Calculated properties

Compound  Symmetry  System  Theory  Conduction band minimum below the vacuum level [eV]
KBr3(110) slab  P-1, No. 2  film thickness 10.9 Å  HSE06  4.30